HSE06 gives CaY2O4 (Pnma, orthorhombic) a theoretical band gap Eg of 5.3 eV. HSE06 predicts that Zr3W(P2O7)4 (P1) has a theoretical band gap Eg of 1.8 eV.